Computed values

PBEsol on rescaled r²SCAN geometries gives a freestanding 1.35-nm-thick (100)-oriented thin film of Ir [#225] (7-atomic-layer film with current flowing along [001] at 300 K) (remark: not checked against measurements) a G_ball/W of 30.2 G₀/nm, a G_ballistic/A of 1.74 ×10¹⁵ S/m², a (G_bal/A)/(G_bal/A)_bulk of 0.847 and a σ/σ_bulk (same constant τ) of 0.672.
r2SCAN meta-GGA gives a freestanding 3.07-nm-thick (100)-oriented thin film of NiSi [#62] (atomic layers: 48, termination: Si on Ni (both faces), unrelaxed first interlayer spacing: 0.87 Å, temperature: 300 K, current direction: [010]) (remark: not checked against measurements) a ballistic conductance per width G/W at -0.2 eV relative to the Fermi level of 20.3 G₀/nm, a ballistic conductance per width G/W at -0.1 eV relative to the Fermi level of 20.3 G₀/nm, a ballistic conductance per width G/W at +0.1 eV relative to the Fermi level of 20.3 G₀/nm and a ballistic conductance per width G/W at +0.2 eV relative to the Fermi level of 18.8 G₀/nm.
PBEsol + non-self-consistent spin-orbit coupling on rescaled r²SCAN geometries gives a freestanding 1.1-nm-thick (111)-oriented thin film of Rh [#225] (5-atomic-layer film with current flowing along [12̄1] at 300 K) (remark: not checked against measurements; functionals differ widely on its moments) a G_ball/W of 25.4 G₀/nm, a G_ballistic/A of 1.81 ×10¹⁵ S/m², a (G_bal/A)/(G_bal/A)_bulk of 0.793 and a σ/σ_bulk (same constant τ) of 0.650.
PBEsol on rescaled r²SCAN geometries predicts that a freestanding 4.05-nm-thick (111)-oriented thin film of Au [#225] (17-atomic-layer film with current flowing along [101̄] at 300 K) (remark: not checked against measurements) has a G_ball/W of 47.1 G₀/nm, a G_ballistic/A of 0.910 ×10¹⁵ S/m², a (G_bal/A)/(G_bal/A)_bulk of 0.991 and a σ/σ_bulk (same constant τ) of 0.942.